Computed values

Formula, Space group, System, Functional, Cohesion energy [eV atom⁻¹], experiment
Heusler Co2TiSn, Fm-3m, -, r2SCAN+rVV10, 4.99, -
tetragonal Cd12Ge17B8O58, P-4, -, r2SCAN+rVV10, 5.11, -
calcite (calcium carbonate), -, -, r2SCAN+rVV10, 6.17, cohesive energy = 5.916 eV per atom
orthorhombic YNiAl2, Cmcm, -, r2SCAN+rVV10, 4.86, -
KInSe2, C2/c, -, r2SCAN+rVV10, 3.34, -
cubic Ni2TaAl, Fm-3m, -, r2SCAN, 5.69, -
Th3P4-type La3S4, -, -, r2SCAN+rVV10, 6.07, cohesive energy = 971.2 kcal/mol
aragonite-type barium carbonate, -, -, r2SCAN, 6.09, -
orthorhombic Eu3Sb4S9, Pnma, -, r2SCAN, 3.83, -
brannerite-type magnesium metavanadate, -, -, r2SCAN, 5.77, -
B2 LuIr, -, -, r2SCAN, 6.74, -
rhombohedral chromium(III) sulphate, R-3, -, r2SCAN, 4.63, -
α-InCl, P213, -, r2SCAN, 2.83, cohesive energy = 2.95 eV per atom
monoclinic yttrium(III) chloride, C2/m, -, r2SCAN, 4.63, cohesive energy = 4.64 eV per atom (heats of formation)
1T-PtS2, P-3m1, on the r2SCAN+rVV10 structure, RPA, 4.05, cohesive energy = 4.25 eV per atom (heats of formation)
monoclinic B2S3, P21/c, -, r2SCAN, 4.74, B2S3 (phase not stated): cohesive energy = 4.4 eV per atom (heats of formation)